Compound; Symmetry; Theory; Result
trigonal AlCr2TiN4; P3m1; r²SCAN; formation enthalpy -1.2 eV/atom
monoclinic Fe3O3(OH)3·H2O; P21; r2SCAN+U+rVV10; theoretical direct band gap 2.18 eV